1. orthorhombic HfZr2NbO8 (Pmm2), under biaxial strain of +2% in the (001) plane: MACE-MPA-0 (machine-learned potential) energy relative to the unstrained cell 14.89 meV/atom, mean in-plane stress, positive in tension 10.19 GPa
2. Na2MnCl4 (Pbam), +3% uniaxial strain along [001]: SevenNet-l3i5 (machine-learned potential) energy relative to the unstrained cell 2.125 meV/atom, uniaxial stress, positive in tension 0.955 GPa
3. tetragonal BaPbHf2O6 (P4/mmm), under biaxial strain of +0.8% in the (001) plane: PBEsol energy relative to the unstrained cell 1.960 meV/atom, mean in-plane stress, positive in tension 3.025 GPa
4. rhombohedral Sb2S3 (R-3m), under biaxial strain of -0.75% in the (0001) plane: PBE+D3(BJ) energy relative to the unstrained cell 0.928 meV/atom, mean in-plane stress, positive in tension -0.834 GPa
5. orthorhombic TiZrGe (Cmcm), under biaxial strain of +1.2% in the (001) plane: r2SCAN+SOC (remark: doubtful: it includes the strain energy of another functional's geometry) energy relative to the unstrained cell -1.625 meV/atom
6. trigonal HgZn3S2Te2 (P3m1), under biaxial strain of -0.5% in the (0001) plane: PET-OMAD-S (machine-learned potential) energy relative to the unstrained cell 0.359 meV/atom, mean in-plane stress, positive in tension -0.462 GPa
7. rhombohedral Co2Ni2Cu (R3m), under biaxial strain of +1.5% in the (0001) plane: EAM (force field) energy relative to the unstrained cell 5.056 meV/atom, mean in-plane stress, positive in tension 4.612 GPa
8. tetragonal NbTeF2 (P4/mmm), ε_biax = +3.6% in the (001) plane, all other strains zero: MACE-MPA-0 (machine-learned potential) energy relative to the unstrained cell 38.61 meV/atom, mean in-plane stress, positive in tension 6.982 GPa
9. trigonal Sn5SiGe6 (P31m), under biaxial strain of +2% in the (0001) plane: PW91 (remark: doubtful) energy relative to the unstrained cell 7.765 meV/atom
10. Sn4P3 (R-3m), -0.75% uniaxial strain along [11-20]: MACE-MPA-0 (machine-learned potential) energy relative to the unstrained cell 0.252 meV/atom, uniaxial stress, positive in tension -0.458 GPa
11. monoclinic Na2CdSnSe4 (C2/m), ε_biax = -2.25% in the (010) plane, all other strains zero: PET-OMAD-S (machine-learned potential) energy relative to the unstrained cell 7.084 meV/atom, mean in-plane stress, positive in tension -2.238 GPa
12. cubic SrTiO3, +2% strain along the [110] axis, no transverse cell relaxation: PET-MAD-S 1.6 (machine-learned potential) energy relative to the unstrained cell 4.662 meV/atom, uniaxial stress, positive in tension 6.157 GPa
13. monoclinic ordered Cd0.75Zn0.25Te (Cm), under biaxial strain of -1.5% in the (001) plane: bond-order (force field) energy relative to the unstrained cell 3.029 meV/atom, mean in-plane stress, positive in tension -1.011 GPa
14. trigonal Sr3Zr2NbO9 (P-3m1), +2.25% strain along the [11-20] axis, no transverse cell relaxation: PBE energy relative to the unstrained cell 5.600 meV/atom, uniaxial stress, positive in tension 5.485 GPa
15. tetragonal ordered Zr0.5Ti0.5O2 (I-4m2), under biaxial strain of -1% in the (001) plane: rigid-ion Morse (force field) energy relative to the unstrained cell 3.320 meV/atom, mean in-plane stress, positive in tension -4.149 GPa
16. trigonal LaLuO3 (P3m1), ε_biax = -2.4% in the (0001) plane, all other strains zero: SevenNet-0 (machine-learned potential) energy relative to the unstrained cell 18.75 meV/atom, mean in-plane stress, positive in tension -8.945 GPa